gaseous Fe(dmap)2 (dmap: 1-dimethylamino-2-propoxo) was studied in PBE0-D3(BJ) (remark: a ground state's spin is unsure), where its d(Fe-O), centre to ligand equals 1.872 Å, its d(Fe-N), centre to ligand equals 2.219 Å, its q(Fe) of the central atom, IAO equals 1.24 e and its QTAIM charge on the central Fe equals 1.32 e.
Within r2SCAN+rVV10, Cr adatom on free-standing O-doped 1H-MoS2 monolayer (one upper-face S replaced by O) (where the adatom comes to rest from above, 2D periodic sheet model with 81 atoms) is found to have a HOMO energy referenced to vacuum at the atom-bearing face of -4.40 eV and an absolute LUMO level on the vacuum scale, atom side of -4.29 eV.
A Bi substitutional on Si (BiSi) in α-quartz SiO2 [P3_221] (M_tot = 0 μ_B at q = +1, M_tot = 1 μ_B at q = 0) was studied in DD-r2SCAN (remark: such values missed their lab check), where its vertical emission energy for radiative electron capture at charge state +1 equals 5.34 eV, its vertical optical ionization energy, electron to the conduction band, initial charge state 0 equals 8.50 eV, its vertical emission energy for radiative hole capture at charge state 0 equals 2.08 eV and its vertical hole photoionization energy of the defect in charge state +1 equals 5.24 eV.
A C atom (bonded to 3 H and C; one of 3 alike) of intact adsorbed AlEt3 on amorphous Al2O3 with 7.2 OH per nm² (coverage 0.90 per nm²) was studied in r2SCAN+rVV10 (remark: one small patch, and a learned potential made the glass; the surface is metastable, as it has a lower form), where its minimum C–H bond length equals 1.09 Å, its distance from C to its farthest bonded H neighbor equals 1.10 Å, its d(C–C) equals 1.54 Å and its vertical distance above the highest heavy atom of the adsorbate-free surface equals 0.1 Å.
A W substitutional on Al (WAl) in wurtzite AlN (charge state +1, 2 unpaired electrons, free-carrier scattering neglected, defect concentration 1 × 10²⁰ cm⁻³, directionally averaged) was studied in r2SCAN + T-matrix and Boltzmann transport (remark: this method missed its lab check on dopants that give free carriers; leaves out scattering by the defect's spin or reorientation), where its lattice thermal conductivity κL at 300 K in the mass-only approximation for defect scattering equals 122 W m⁻¹ K⁻¹.
Within r2SCAN molecular dynamics, one impact of a neutral 15 eV Ar atom on bare Cu(111) slab (at normal incidence, aiming point 0.1 Å from the center of the largest gap between surface atoms, line of incidence 1.36 and 1.47 Å from two surface Cu atoms, substrate at 0 K, depths relative to the highest substrate atom, positive into the substrate) (remark: one trajectory, not a mean) is found to have a potential energy gain after 65.5 fs of 8.40 eV, a potential energy gain after 88.9 fs of 6.34 eV, a potential energy gain after 110.4 fs of 7.98 eV, a potential energy gain after 130.5 fs of 8.29 eV, a potential energy gain after 150.5 fs of 7.92 eV and a potential energy gain after 193.5 fs of 4.18 eV.
gaseous BH3(OMe2) (name: (dimethyl ether)trihydridoboron) was studied in PBE0-D3(BJ)//ωB97X-D3(BJ) (remark: not checked against measurements; the ion is at best metastable), where its vertical photodetachment energy of the anion (loosely associated fragments) equals 0.41 eV.
Within r2SCAN+rVV10//rev-vdW-DF2, SiH3SiH2 adsorbed on Si-terminated tetragonal MoSi2(112) precovered with 19.4 Mo per nm² (1.24 nm² cell) (remark: the same calculation in rev-vdW-DF2 missed its lab check on clean surfaces; a pose with a barely broken bond is lower; an adsorbed state may be short-lived) is found to have a formation energy ΔEf with respect to gaseous SiH4 and H2 of -3.69 eV and an adsorption energy relative to that on the clean surface (positive = destabilized) of -2.73 eV.